Calculated properties

According to DFT-r2SCAN, Sn2CaO4 [Imma, #74] has an average potential for lithium uptake down to 1.5 V of 1.88 V, a gravimetric Li capacity (1.5 V lower cut-off) of 105 mAh/g, a ΔV/V (Li half-cell, discharged to 1.5 V) of 6 % and a maximum relative contribution of tin reduction to the capacity of 100 %. At the DFT-r2SCAN level, Ru4Mn3Er2B6 [R-3m, #166] shows an atomic volume of 12.3 Å³/atom. At the DFT-PBEsol level, Ga4Cu4MgSc3Li3 [R3m, #160] shows an E_f of -0.37 eV/atom. According to r2SCAN+U+rVV10, CoSbO3 [R-3] has an atomic volume of 13.1 Å³/atom. According to DFT-r2SCAN, ZrAl2MgN4 [Pc, #7] has a shear modulus G of 78 GPa and an elastic modulus (E) of 202 GPa. At the r2SCAN+U+rVV10 level, WCrF7 [P-1, #2] shows an E_f of -2.80 eV/atom. At the r2SCAN+U level, FeMoO3 [C2/m] shows a magnetic moment of 0.40 μB per atom. At the DFT-r2SCAN level, Nb2FeMnLaCa2BaO12 [Cc, #9] shows a formation energy ΔEcp relative to the most competing phases of 45 meV/atom.